Computed values

Task: estimate the PBEsol on r²SCAN+rVV10 geometries result for the 180° domain wall on the (100) plane in tetragonal Pb0.667Sr0.333TiO3 (random solid solution, one 180-site model) (remark: not checked against measurements).
Answer: domain wall energy 65 mJ/m²

Q: What does LDA on r²SCAN+rVV10 geometries give for the 180° ferroelectric domain wall parallel to (010) in the polar orthorhombic (Pca2_1) phase of Hf0.986Si0.014O2 (tetragonal pattern uninterrupted at the wall, in-register polar layers, 216-site random-alloy model, one configuration only) (remark: not checked against measurements; the walls aren't all flat; a lower form on the path isn't counted)?
A: The domain wall energy is 362 mJ/m².

Q: What does HSE06 on r²SCAN+rVV10 geometries give for the 180° domain wall on (010) in polar orthorhombic (Pca21) ZrO2 (with the tetragonal pattern kept and the polar layers shifted by half a cell, at -1% biaxial strain across the polar axis) (remark: not checked against measurements)?
A: The domain wall energy is 263 mJ/m² and the E_b for whole-wall migration by one step, oxygen staying within its cation tetrahedron is 43.8 mJ/m².

Q: What does r²SCAN on r²SCAN+rVV10 geometries give for the 180° domain wall on (21-30) in wurtzite Al0.796Sc0.204N (an IDB* with a kink every 2½ cells, whose step moves those kinks, one random arrangement of 216 sites) (remark: not checked against measurements)?
A: The domain wall energy is 220 mJ/m².

Q: What does PBEsol give for the head-to-tail 90° domain wall on (011) in polar orthorhombic (Pca21) Zr0.75Hf0.25O2 (a twin that exchanges b and c, by the operation (-a,c,b), cations ordered with one Hf in each 12-atom cell) (remark: not checked against measurements)?
A: The domain wall energy is 507 mJ/m², the E_b for whole-wall migration by one step, oxygen staying within its cation tetrahedron is 134.0 mJ/m² and the cross-wall polarization change (O staying in its cation tetrahedron) is 77.2 μC/cm2.

Q: What does r2SCAN give for the head-to-tail 90° domain wall on the (011) plane in Pca21 Hf0.75Zr0.25O2 (a twin that exchanges b and c, by the operation (-a,c,b), cations ordered with one Zr in each 12-atom cell) (remark: not checked against measurements)?
A: The domain wall energy is 609.9 mJ/m², the E_b for whole-wall migration by one step, oxygen staying within its cation tetrahedron is 92.8 mJ/m² and the cross-wall polarization change (O staying in its cation tetrahedron) is 73.8 μC/cm2.

Task: estimate the HSE06 on r²SCAN+rVV10 geometries result for the 180° ferroelectric domain wall parallel to (010) in the polar orthorhombic (Pca2_1) phase of Zr0.986Si0.014O2 (tetragonal pattern uninterrupted at the wall, in-register polar layers, 216-site random-alloy model, one configuration only) (remark: not checked against measurements; a lower form on the path isn't counted).
Answer: domain wall energy 201 mJ/m²

Q: What does LDA on r²SCAN+rVV10 geometries give for the 180° ferroelectric domain wall parallel to (100) in the polar orthorhombic (Pca2_1) phase of HfO2 (no reversal of the tetragonal pattern, polar layers displaced by half a cell, a strained 0% and b strained -3% in the plane normal to the polar axis) (remark: not checked against measurements)?
A: The domain wall energy is 613.8 mJ/m² and the E_b for whole-wall migration by one step, oxygen staying within its cation tetrahedron is 14.9 mJ/m².

Q: What does LDA on r²SCAN+rVV10 geometries give for the 180° ferroelectric domain wall parallel to (010) in the polar orthorhombic (Pca2_1) phase of Hf0.5Zr0.5O2 (with the tetragonal pattern kept and the polar layers shifted by half a cell, cations ordered in planes that alternate along c, at -2% biaxial strain across the polar axis) (remark: not checked against measurements)?
A: The domain wall energy is 358 mJ/m² and the E_b for whole-wall migration by one step, oxygen staying within its cation tetrahedron is 50.9 mJ/m².

Q: What does HSE06 on r²SCAN+rVV10 geometries give for the (21-30) 180° domain wall in wurtzite InN (array of kinks spaced 2.5 cells apart on an IDB*, wall moves as the kinks move, +4% equibiaxial strain in the (0001) plane) (remark: not checked against measurements)?
A: The domain wall energy is 178.5 mJ/m² and the domain-wall motion barrier per unit wall area is 86.3 mJ/m².

Task: estimate the LDA on r²SCAN+rVV10 geometries result for the (31-40) 180° domain wall in wurtzite GaN (array of kinks spaced 3.5 cells apart on an IDB*, wall moves as the kinks move, +3% equibiaxial strain in the (0001) plane) (remark: not checked against measurements).
Answer: domain wall energy 320.3 mJ/m² and domain-wall motion barrier per unit wall area 124.8 mJ/m²

Task: estimate the LDA on r²SCAN+rVV10 geometries result for the (21-30) 180° domain wall in wurtzite Zn0.583Mg0.417O (IDB* wall with one kink per 2.5 unit cells, moving by kink propagation, one random alloy configuration with 216 sites) (remark: not checked against measurements).
Answer: domain wall energy 193 mJ/m²

Task: estimate the PBEsol on r²SCAN+rVV10 geometries result for the 180° domain wall on (11-20) in wurtzite Zn0.500Mg0.500O (the armchair inversion boundary, one random arrangement of 240 sites) (remark: not checked against measurements).
Answer: domain wall energy 172 mJ/m² and mean areal energy barrier for flat-wall motion over one step 114 mJ/m²

Q: What does r²SCAN on r²SCAN+rVV10 geometries give for the 180° domain wall on (11-20) in wurtzite Ga0.567Sc0.433N (the armchair inversion boundary, one random arrangement of 240 sites) (remark: not checked against measurements)?
A: The domain wall energy is 210 mJ/m² and the mean areal energy barrier for flat-wall motion over one step is 141 mJ/m².

Q: What does LDA on r²SCAN+rVV10 geometries give for the 180° domain wall on (31-40) in wurtzite LiI (an IDB* with a kink every 3½ cells, whose step moves those kinks, at +3% biaxial strain across the polar axis) (remark: not checked against measurements)?
A: The domain wall energy is 22.5 mJ/m² and the domain-wall motion barrier per unit wall area is 10.9 mJ/m².

Task: estimate the HSE06 on r²SCAN+rVV10 geometries result for the 180° domain wall on (11-20) in wurtzite CuI (the armchair inversion boundary) (remark: not checked against measurements; a lower form on the path isn't counted).
Answer: domain wall energy 88.7 mJ/m² and domain-wall motion barrier per unit wall area 44.5 mJ/m²

Task: estimate the HSE06 on r²SCAN+rVV10 geometries result for the (10-10) 180° domain wall in wurtzite Al0.583Ga0.417N (IDB* zigzag inversion boundary, a single random decoration of 216 lattice sites) (remark: not checked against measurements).
Answer: domain wall energy 286 mJ/m² and mean areal energy barrier for flat-wall motion over one step 565 mJ/m²

Q: What does HSE06 on r²SCAN+rVV10 geometries give for the 180° domain wall on (10-10) in wurtzite Al0.926Ca0.037Si0.037N (the zigzag inversion boundary IDB*, one random arrangement of 216 sites) (remark: not checked against measurements)?
A: The domain wall energy is 224 mJ/m² and the mean areal energy barrier for flat-wall motion over one step is 538 mJ/m².

Q: What does HSE06 on r²SCAN+rVV10 geometries give for the (11-20) 180° domain wall in wurtzite BeO (armchair IDB, -2% biaxial strain in the c-plane) (remark: not checked against measurements)?
A: The domain wall energy is 259.7 mJ/m² and the domain-wall motion barrier per unit wall area is 333.7 mJ/m².

Q: What does HSE06 on r²SCAN+rVV10 geometries give for the 180° domain wall on the (100) plane in tetragonal PbTi0.667Zr0.333O3 (random solid solution, one 180-site model) (remark: not checked against measurements; the walls aren't all flat)?
A: The domain wall energy is 158 mJ/m².

Task: estimate the LDA on r²SCAN+rVV10 geometries result for the 180° ferroelectric domain wall parallel to (010) in the polar orthorhombic (Pca2_1) phase of Hf0.500Zr0.500O2 (tetragonal distortion pattern reversed across the wall, polar layers aligned, Pbca-like at the wall, single random configuration of 168 sites) (remark: not checked against measurements).
Answer: domain wall energy -32 mJ/m² and mean barrier for the wall to move one step, held flat (with oxygen crossing the cation plane) 247 mJ/m²

Q: What does PBEsol on r²SCAN+rVV10 geometries give for the 180° domain wall on (21-30) in wurtzite Al0.750Ga0.250N (an IDB* with a kink every 2½ cells, whose step moves those kinks, one random arrangement of 216 sites) (remark: not checked against measurements)?
A: The domain wall energy is 309 mJ/m².

Task: estimate the PBEsol result for the (21-30) 180° domain wall in wurtzite SiC (array of kinks spaced 2.5 cells apart on an IDB*, wall moves as the kinks move, -4% equibiaxial strain in the (0001) plane) (remark: not checked against measurements).
Answer: domain wall energy 649.9 mJ/m², domain-wall motion barrier per unit wall area 454.7 mJ/m² and polarization change across the domain wall 420.9 μC/cm2

Q: What does HSE06 on r²SCAN+rVV10 geometries give for the (10-10) 180° domain wall in wurtzite Al0.917In0.083N (IDB* zigzag inversion boundary, a single random decoration of 216 lattice sites) (remark: not checked against measurements)?
A: The domain wall energy is 236 mJ/m² and the mean areal energy barrier for flat-wall motion over one step is 578 mJ/m².

Q: What does r²SCAN+rVV10 give for the (10-10) 180° domain wall in wurtzite Al0.500Sc0.250Y0.250N (IDB* zigzag inversion boundary, a single random decoration of 216 lattice sites) (remark: not checked against measurements)?
A: The domain wall energy is 156 mJ/m² and the mean areal energy barrier for flat-wall motion over one step is 223 mJ/m².

Task: estimate the PBEsol on r²SCAN+rVV10 geometries result for the (10-10) 180° domain wall in wurtzite Al0.667Ca0.167Si0.167N (IDB* zigzag inversion boundary, a single random decoration of 216 lattice sites) (remark: not checked against measurements; a lower form on the path isn't counted).
Answer: domain wall energy 150 mJ/m² and mean areal energy barrier for flat-wall motion over one step 465 mJ/m²

Task: estimate the r²SCAN+rVV10 result for the (10-10) 180° domain wall in wurtzite Al0.417Ga0.583N (IDB* zigzag inversion boundary, a single random decoration of 216 lattice sites) (remark: not checked against measurements).
Answer: domain wall energy 318 mJ/m² and mean areal energy barrier for flat-wall motion over one step 565 mJ/m²

Task: estimate the r²SCAN+rVV10 result for the (10-10) 180° domain wall in wurtzite AlP (zigzag 180° wall with IDB* atomic structure, -3% biaxial strain ⊥ P_s) (remark: not checked against measurements).
Answer: domain wall energy 256.9 mJ/m², domain-wall motion barrier per unit wall area 540.3 mJ/m², threshold field for barrier-free displacement of the whole domain wall at 0 K 40 MV/cm and polarization change across the domain wall 198.1 μC/cm2

Q: What does LDA on r²SCAN+rVV10 geometries give for the (11-20) 180° domain wall in wurtzite Al0.917B0.083N (inversion domain boundary of armchair type, one random atomic arrangement on 240 sites, no configurational averaging) (remark: not checked against measurements)?
A: The domain wall energy is 320 mJ/m² and the mean areal energy barrier for flat-wall motion over one step is 267 mJ/m².

Task: estimate the HSE06 on r²SCAN+rVV10 geometries result for the (21-30) 180° domain wall in wurtzite ZnS (array of kinks spaced 2.5 cells apart on an IDB*, wall moves as the kinks move, +4% equibiaxial strain in the (0001) plane) (remark: not checked against measurements).
Answer: domain wall energy 109.9 mJ/m² and domain-wall motion barrier per unit wall area 67.7 mJ/m²

Task: estimate the r²SCAN+rVV10 result for the (21-30) 180° domain wall in wurtzite GaP (IDB* with kinks 2.5 u.c. apart, migration step = shift of the existing kinks) (remark: not checked against measurements).
Answer: domain wall energy 306.8 mJ/m², domain-wall motion barrier per unit wall area 196.0 mJ/m², threshold field for barrier-free displacement of the whole domain wall at 0 K 32 MV/cm and polarization change across the domain wall 189.3 μC/cm2

Q: What does LDA on r²SCAN+rVV10 geometries give for the (11-20) 180° domain wall in wurtzite Al0.667Ga0.333N (inversion domain boundary of armchair type, one random atomic arrangement on 240 sites, no configurational averaging) (remark: not checked against measurements)?
A: The domain wall energy is 339 mJ/m² and the mean areal energy barrier for flat-wall motion over one step is 310 mJ/m².